According to HSE06 hybrid DFT, a V_O defect in the vicinity of the polar-face 4H-SiC/nitrided SiO2 interface (5.4 Å into the amorphous SiO2 from interface 2, the C face, (000-1), of 4H-SiC against nitrided SiO2, at a site bonded to 2 Si) (remark: one site in one model; a lower state of another sort isn't counted; not converged with the cell's size; this method missed its lab check) has an effective correlation energy U (charge +1) of -0.55 eV. At the HSE06 hybrid DFT level, Y-doped wurtzite Ga0.75Sc0.25N with Y on 2.08% of cation sites (stress-free, one quasi-random Ga35Sc12YN48 cell) (remark: this method missed its lab check) shows a computed band gap (counting any defect levels) of 3.59 eV. According to DFT (PBEsol), Co in bcc W (at the Σ7 (321)[-111] STGB) (substituting for W, 5.32 solute atoms per nm²) (remark: the solute changed the boundary's structure; the functionals differ on the solute's moment) has a magnetic moment of the Co solute of 0.00 μB. At the CCSD(T)//ωB97X-D3(BJ) level, gaseous ZrF4 (name: zirconium tetrafluoride) shows a vertical ionization energy of 15.37 eV. At the HSE06 hybrid DFT level, Mg migration by the vacancy mechanism in wurtzite ZnO in P63mc (path: the lowest for long-range travel within one plane, on Zn's site, paired with a vacancy of Zn, charge -2) (remark: a rival form or path lies close; not checked against measurements) shows a migration volume (positive if pressure raises the barrier) of 0.0 Å³, a slope of the migration barrier with tensile biaxial strain in the (001) plane of -20 meV/%, a slope of the migration barrier with tensile strain under uniaxial stress along [100] (minimum over orientations) of -18 meV/% and a slope of the migration barrier with tensile strain under uniaxial stress along [100] (maximum over orientations) of 0 meV/%. At the HSE06 on r2SCAN geometries level, an In atom (bonded to 5 O; to 6 O without the defect; 2.45 Å from the defect) at an O vacancy holding one H (charge +1; as H on metal; the missing O was bonded to 3 In and 1 Zn; nearest metals In at 1.8 Å, In at 2.5 Å, In at 2.8 Å, In at 2.9 Å and Zn at 3.0 Å) in low-density non-crystalline InGaZnO4 (mass density 5.53 g/cm³) (remark: such values missed their lab check, which had only other elements; a learned potential made the glass; the sign means little, as η is near 1) shows a quadrupole coupling C_Q of ¹¹⁵In of 284 MHz. According to transition-state theory on rev-vdW-DF2//r2SCAN+rVV10, the reaction N-H* + Ru(tmm)(CO)3 → N-Ru(CO)3(tmm·H)* (Ru(tmm)(CO)3 = tricarbonyl(trimethylenemethane)ruthenium) at a full inhibitor layer of butanal (bound by butanal → C4H8O*; 0.9 per nm²) on a-Si3N4 surface bearing 4.3 NH2 groups and 4.3 NH groups per nm² (1.16 nm² cell, gas at 10 Pa) (remark: not checked against measurements; from a constrained structure, not a true saddle; its edge-sharing tetrahedra may be unusually reactive; one patch of a glass that a learned potential made; the product can fall back, so it assumes a further step that takes 1 s; the slab has a lower form; the true top may be higher; with estimated vibrations) has a log10 of the net rate per site in s⁻¹, ignoring competing reactions (150 °C) of -11.6, a log10 of the net rate per site in s⁻¹, ignoring competing reactions (250 °C) of -12.0 and a log10 of the net rate per site in s⁻¹, ignoring competing reactions (350 °C) of -12.2. According to DFT (PBEsol), Sr4Zr3O10 in P21/c, No. 14 (remark: the Ruddlesden-Popper cell can't hold tilts that may lower it) has a static dielectric constant (at 0 K) of 30.2. According to DFT (PBEsol), Hf0.5Zr0.5O2 in the tetragonal P42/nmc structure with Ba replacing 3.12% of the cations, charge-balanced by vacancies on 1.56% of the O sites (clamped to the polar phase's (001) plane at -1% biaxial strain, in its own lowest orientation, one quasi-random Zr16Hf15BaO63 cell) (remark: the same calculation in r2SCAN+rVV10 missed its lab check; the tetragonal cell is distorted, and is tetragonal only on average) has a mean static permittivity (at fixed strain) of 34.0, a static permittivity normal to the film (at fixed strain, with its fourfold axis in the film's plane) of 34.5, a lowest principal static permittivity (at fixed strain) of 31.6, a middle principal static permittivity (at fixed strain) of 33.4 and a highest principal static permittivity (at fixed strain) of 37.0. At the DFT (PBEsol) level, a single Ir adatom on bare TiN(111), ending in Ti (unreacted with the surface) (remark: the same calculation in r2SCAN+rVV10 missed its lab check; includes a change of the slab's own moment; the program warned about an electronic state; the slab's magnetism may be an artefact) shows a binding energy against the free atom (positive if bound) of 8.66 eV. According to ωB97M-V//ωB97X-D3(BJ), the gas-phase reaction MoOCl4 + SiF(OH)(OSiH3)2 → MoO(OSiF(OSiH3)2)Cl3 + HCl (second reactant: a molecular model of a silanol beside a fluoride; surface modeled: silica) (remark: not checked against measurements) has an activation enthalpy at 298 K (from separated reactants, singlet path) of 6.6 kJ/mol. According to PBE0-D3(BJ)//ωB97X-D3(BJ), the gas-phase diatomic CN dissociating to N + C (parent molecule: cyano radical) (remark: not checked against measurements) has a bond dissociation energy at 0 K of 7.60 eV. According to RPBE, RuAl in Pm-3m, No. 221 (in shear on (110) along [1-10], other stresses relaxed) has a true shear stress (at 21% shear strain) of 15.7 GPa, a true shear stress (at 22.5% shear strain) of 16.2 GPa, a true shear stress (at 23.5% shear strain) of 16.1 GPa, a true shear stress (at 24.5% shear strain) of 15.6 GPa and a true shear stress (at 28% shear strain) of 13.4 GPa. According to rev-vdW-DF2, SiHCl3 on bare NiSi(010), Miller indices referred to the Pnma cell with b as the short axis (coverage 0.89 per nm², intact) (remark: not checked against measurements; may include a relaxation of the slab itself; the thin slab distorts; the surface is metastable, as it has a lower form; at best metastable, as a reacted form is lower in r2SCAN+rVV10) has an adsorption energy (negative if bound) of -1.24 eV. At the DD-RSH-CAM level, the Pt_Zr defect in monoclinic ZrO2 (remark: spin-orbit coupling matters here, and is left out; less sure for a partly filled d or f shell) shows a transition level above valence band (+1/0) of 1.69 eV, a transition level below conduction band (+1/0) of 4.60 eV, a transition level above valence band (0/-2) of 3.42 eV, a transition level below conduction band (0/-2) of 2.86 eV, a transition level above valence band (-2/-4) of 5.25 eV and a transition level below conduction band (-2/-4) of 1.04 eV. According to r2SCAN with HSE06 band edges, the P_O defect in cubic Dy2O3 (remark: a further charge may be stable; this method missed its lab check) has a highest stable charge of 5 e and a lowest stable charge of -1 e. According to ωB97M-V//ωB97X-D3(BJ), the reactant complex of the gas-phase oxidative addition Mo(CH2CHCH2)Cp(CO) + Si2H6 → Mo(CH2CHCH2)(SiH3)2Cp(CO) (singlet) (remark: not checked against measurements) has an enthalpy at 298 K relative to the separated reactants of -118.6 kJ/mol. At the rev-vdW-DF2 level, CH3C(C)(CH3)NH2/Ru(0001) (remark: this method missed its lab check) shows a formation energy (against CH4(g), NH3(g) and H2(g)) of 1.82 eV. At the r2SCAN meta-GGA level, a nearest-neighbor C_Si–Cu_i pair in quartz (SiO2) in P3221, No. 154 (charge +1, atom: O with 1 C at 1.45 Å, 1 Si at 1.68 Å and 1 Cu at 2.06 Å, 1.4 Å from the defect) shows a Bader charge of O (ground state) of -1.36 e and a change in the Bader charge of O (from the perfect crystal) of 0.27 e. At the ωB97M-V//ωB97X-D3(BJ) level, the Ga(OAc)2 + rearranged OAc⁺ + 2e⁻ channel in the electron ionization of gas-phase Ga(OAc)3 (remark: not checked against measurements) shows a thermochemical threshold energy at 0 K of 12.27 eV. According to r2SCAN+rVV10, the reaction O-H* + InMe3 → O-InMe2* + CH4 (InMe3 = trimethylindium) on amorphous HfO2 with 6.7 OH per nm² (1.19 nm² cell) (remark: not checked against measurements; one patch of a glass that a learned potential made) has a reaction energy (from the separated reactants to the adsorbed products) of -2.03 eV, a reaction energy (from the separated reactants to the separated products) of -1.91 eV and a desorption energy of the gaseous product of 0.12 eV. According to r2SCAN meta-GGA, a single SnTe sheet adopting the SnS crystal structure (at +4% strain along the armchair axis with the other axis held, in a form with no polar shift, on the polar form's lattice) (remark: not checked against measurements) has an energy relative to the polar form of 123.53 meV per 4-atom cell. At the r2SCAN with HSE06 band edges level, the Mo_Al defect in Y3Al5O12 garnet (on the 16a site with 6 O neighbours at a mean 1.92 Å, with the pure elements as reservoirs) (remark: not checked against measurements) shows a formation energy with Fermi level in mid gap of 4.07 eV and a most stable charge with Fermi level in mid gap of 1 e. According to transition-state theory on rev-vdW-DF2//r2SCAN+rVV10, tricarbonyl(trimethylenemethane)ruthenium adsorbed on a full inhibitor layer of aniline (bound by aniline + OH* → C6H6N* + H2O; 2.7 per nm²), less one molecule per cell, on amorphous TiO2 with 4.1 OH per nm² (1.46 nm² cell, gas at 10 Pa) (remark: not checked against measurements; one patch of a glass that a learned potential made; with estimated vibrations) has a log10 of the equilibrium fractional coverage by the intact molecule, ignoring reactions (250 °C) of -8.3.